Computed values

[r²SCAN+rVV10] TiFeAs in No. 62: crystallographic density D_x = 7.07 g/cc, energy above the lowest-energy combination of other phases = 29 meV per atom, cohesive energy per atom = 4.99 eV per atom, density of states at the Fermi level = 0.52 per eV per atom
[r²SCAN+U] Ni2NbO3F3 in No. 31: crystallographic density D_x = 5.08 g/cc
[r²SCAN+rVV10] Li2TeBr6 in No. 162: crystallographic density D_x = 4.19 g/cc, energy above the lowest-energy combination of other phases = -10 meV per atom, cohesive energy per atom = 2.63 eV per atom
[optB86b-vdW] AcTe2S in No. 63: crystallographic density D_x = 7.10 g/cc, energy above the lowest-energy combination of other phases = -38 meV per atom, density of states at the Fermi level = 0.17 per eV per atom
[r²SCAN+D4] AuAsF8 in No. 2: crystallographic density D_x = 4.62 g/cc, energy above the lowest-energy combination of other phases = 10 meV per atom
[r2SCAN] CoO(OH) in No. 31: crystallographic density D_x = 5.60 g/cc, energy above the lowest-energy combination of other phases = 10 meV per atom, cohesive energy per atom = 4.42 eV per atom [experiment: CoO(OH) (heterogenite, R-3m): density 4.931 g/cm³ (calculated from X-ray cell)]
[PBE] EuGdAlO4 in No. 107: crystallographic density D_x = 7.80 g/cc, energy above the lowest-energy combination of other phases = 14 meV per atom, cohesive energy per atom = 6.20 eV per atom
[r²SCAN+rVV10] RbNaO in No. 166: crystallographic density D_x = 3.31 g/cc, energy above the lowest-energy combination of other phases = 66 meV per atom, cohesive energy per atom = 2.81 eV per atom
[r²SCAN+rVV10] Cs2BaGe4 in No. 140: crystallographic density D_x = 4.42 g/cc, energy above the lowest-energy combination of other phases = 147 meV per atom, cohesive energy per atom = 3.19 eV per atom
[r2SCAN] rhombohedral Al4C3 in R-3m: crystallographic density D_x = 2.98 g/cc, energy above the lowest-energy combination of other phases = -220 meV per atom, cohesive energy per atom = 5.54 eV per atom [experiment: density 2.99 g/cm³ (theoretical density)]
[PBE] Ta5OsB4 in No. 128: crystallographic density D_x = 15.37 g/cc, energy above the lowest-energy combination of other phases = 50 meV per atom, cohesive energy per atom = 8.07 eV per atom, density of states at the Fermi level = 0.48 per eV per atom
[r²SCAN+rVV10] EuBi2O4Cl in No. 123: crystallographic density D_x = 8.29 g/cc, energy above the lowest-energy combination of other phases = -92 meV per atom, cohesive energy per atom = 4.62 eV per atom
[r²SCAN+rVV10] FeS in No. 119: crystallographic density D_x = 3.94 g/cc, energy above the lowest-energy combination of other phases = 51 meV per atom, cohesive energy per atom = 4.48 eV per atom [experiment: FeS (phase not stated): density 4740 kg/m³, or 4.74 g/cm³ (293 K), cohesive energy 792 kJ/mol, or 4.1 eV per atom (heats of formation)]
[r2SCAN] Li3ScZn4 in No. 122: crystallographic density D_x = 4.53 g/cc, energy above the lowest-energy combination of other phases = 26 meV per atom, cohesive energy per atom = 2.06 eV per atom, density of states at the Fermi level = 0.38 per eV per atom
[r2SCAN] ZrW2 in No. 194, no spin: crystallographic density D_x = 13.70 g/cc, cohesive energy per atom = 7.31 eV per atom, density of states at the Fermi level = 0.403 per eV per atom [experiment: ZrW2 (Cu2Mg type, Fd-3m): density 14.31 g/cm³]
[r²SCAN+rVV10] C3N3Br3 in No. 15: crystallographic density D_x = 3.17 g/cc, energy above the lowest-energy combination of other phases = 204 meV per atom, cohesive energy per atom = 4.47 eV per atom [experiment: C3N3Br3 (Pmmn): density 2.015 g/cm³ (293 K)]
[PBE] Sc2NiB2 in No. 47: crystallographic density D_x = 4.55 g/cc, energy above the lowest-energy combination of other phases = 72 meV per atom, cohesive energy per atom = 5.74 eV per atom, density of states at the Fermi level = 0.52 per eV per atom
[r²SCAN+U] La2VTcO6 in No. 148: crystallographic density D_x = 6.94 g/cc, energy above the lowest-energy combination of other phases = 36 meV per atom
[r²SCAN+rVV10] Na2H2S3O10F2 in C2: crystallographic density D_x = 2.08 g/cc, energy above the lowest-energy combination of other phases = 27 meV per atom, cohesive energy per atom = 4.10 eV per atom
[r²SCAN+rVV10] LiAg2O4 in No. 10: crystallographic density D_x = 5.87 g/cc, energy above the lowest-energy combination of other phases = 207 meV per atom, cohesive energy per atom = 3.15 eV per atom, density of states at the Fermi level = 0.29 per eV per atom
[r2SCAN] CaZrF6 in No. 11: crystallographic density D_x = 4.24 g/cc, energy above the lowest-energy combination of other phases = -5 meV per atom, cohesive energy per atom = 5.78 eV per atom
[PBE] TiRuP in No. 189: crystallographic density D_x = 7.20 g/cc, energy above the lowest-energy combination of other phases = 13 meV per atom, cohesive energy per atom = 6.20 eV per atom, density of states at the Fermi level = 0.96 per eV per atom
[r2SCAN] CaAg2 in No. 191: crystallographic density D_x = 6.07 g/cc, cohesive energy per atom = 2.86 eV per atom, density of states at the Fermi level = 0.35 per eV per atom
[r²SCAN+rVV10] HfTe2 in No. 186: crystallographic density D_x = 7.66 g/cc, energy above the lowest-energy combination of other phases = 7 meV per atom, cohesive energy per atom = 4.87 eV per atom